DFT results

Compound, Symmetry, System, Functional, Remark, Result, experiment
ordered NiSe0.5S1.5, #164, "ultrathin sheet, 1L nanosheet", HSE06+BSE, -, lowest direct exciton binding energy 0.384 eV; energy of the first bright exciton 1.065 eV, -
cobalt aluminum chloride CoAlCl6, #5, "ultrathin sheet, 1L nanosheet", G0W0+BSE, -, lowest direct exciton binding energy 2.917 eV; energy of the first bright exciton 3.623 eV, -
HC2N3, Cmc21, "(110) surface, 3.9 Å film", HSE06+BSE, -, lowest direct exciton binding energy 1.742 eV; energy of the first bright exciton 2.394 eV, -
molybdenum ditelluride, #187, "ultrathin sheet, 1L nanosheet", HSE06+BSE, -, lowest direct exciton binding energy 0.402 eV; energy of the first bright exciton 1.077 eV, -
magnesium zinc sulfide MgZn2S3, #44, "(010)-oriented surface, 5.8 Å thick", HSE06+BSE, -, lowest direct exciton binding energy 1.095 eV; energy of the first bright exciton 2.787 eV, -
strontium lead fluoride Sr2PbF6, #71, -, HSE06+BSE, -, lowest direct exciton binding energy 1.551 eV; energy of the first bright exciton 5.119 eV; n(589 nm) with excitonic effects 1.714, -
barium magnesium hydride Ba2MgH6, #225, "(111)-oriented surface, 9.2 Å thick", HSE06+BSE, -, lowest direct exciton binding energy 0.870 eV; energy of the first bright exciton 3.028 eV, -
lanthanum disilicate, #12, -, HSE06+BSE, doubtful, lowest direct exciton binding energy 0.818 eV; energy of the first bright exciton 5.518 eV; n(589 nm) with excitonic effects 1.833, "La2Si2O7 (phase not stated): refractive index = 1.762 (at 589 nm, greatest principal value)"
Mg2RuH6, Fm-3m, "(111) surface, 7.6 Å film", HSE06+BSE, -, lowest direct exciton binding energy 1.354 eV; energy of the first bright exciton 3.466 eV, -
SiC2N4, Pn-3m, -, G0W0+BSE, -, lowest direct exciton binding energy 2.096 eV; n(589 nm) with excitonic effects 1.726, -
In2AlSb3, Imm2, "(010) surface, 6.8 Å film", HSE06+BSE, -, lowest direct exciton binding energy 0.506 eV; energy of the first bright exciton 0.883 eV, -
AgGaP2S6, #5, -, HSE06+BSE, -, lowest direct exciton binding energy 0.295 eV, -